Simulation summary

compound	symmetry	expt.	theory	remark	formation energy per atom [eV per atom]
Cr3MoO12	No. 99	-	TPSS	doubtful: it includes the strain energy of another functional's geometry	-1.42
Sn3Ge3N8	No. 146	-	vdW-DF-C09	-	-0.01
rock-salt columbium carbide	-	formation enthalpy = -140.7 kJ/mol (298 K)	DFT (PBE)	-	-0.61
VMoO2	No. 164	-	DFT (PBE)	doubtful	-1.28
HfTaN2	No. 187	-	r2SCAN meta-GGA	doubtful: it includes the strain energy of another functional's geometry	-1.58
sodium lanthanum titanate	No. 225	-	DFT (PBE)	-	-3.02
Cd4TeSe3	No. 215	-	PET-OMat-S (machine-learned potential)	-	-0.57
wurtzite SiGe	No. 186	-	r2SCAN meta-GGA	-	0.04
Al4PAs3	No. 25	-	PBEsol+D3(BJ)	-	-0.40
ScInAl4N6	No. 8	-	TPSS	doubtful: it includes the strain energy of another functional's geometry	-1.24
NaGaS2	I-42d	-	DFT (PBEsol)	-	-0.96
HfZrN2	No. 129	-	DFT (PBEsol)	-	-1.98
PdPtSi2	No. 26	-	DFT (PBEsol)	doubtful: it includes the strain energy of another functional's geometry	-0.66
HfTaNb2N4	R-3m	-	MACE-MPA-0 (machine-learned potential)	-	-1.18
CrHI	No. 194	-	BLYP	doubtful: it includes the strain energy of another functional's geometry	0.01
ZrHf3O8	No. 47	-	r2SCAN meta-GGA	doubtful: it includes the strain energy of another functional's geometry	-3.85